SrGeF6 [R-3], neutral Cu interstitial, 32-atom cell, from the pure elements | SevenNet-0 (machine-learned potential) | energy of formation: 2.55 eV
SrZnGa2Sn [Imm2], point defect V(Ga)^{0} (5-fold site), 25-atom cell, from the pure elements | r2SCAN+rVV10 | energy of formation: 1.20 eV
Mn4GeS8 [R-3m] | HISS | largest atomic spin magnetic moment: 4.387 μ_B
KCuS [P63/mmc], neutral Cu interstitial, 24-atom cell | DFT (LDA) | computed largest gap near EF: 0.789 eV | computed E_LUMO − E_HOMO: 0.000 eV
KPrS2 [R-3m], (11-20) surface, 4.1 Å film | DFT (PBEsol) (remark: doubtful: differences from other cells or methods may come from unequal k-meshes, smearings or other settings) | largest atomic spin magnetic moment: 1.953 μ_B
(110) MoReS2Te2 surface [Imm2], 15.0 Å film | DFT (r2SCAN) | density of states within about 0.2 eV of the Fermi energy: 0.310 states/eV per atom
(010) Hf2ZrIn3 surface [Cmmm], 19.7 Å film | r2SCAN+SOC | vacuum work function: 3.96 eV
(10-10) La3Pt2NiSn3 surface [P-62m], 6.6 Å film | DFT (r2SCAN) | density of states within about 0.2 eV of the Fermi energy: 0.746 states/eV per atom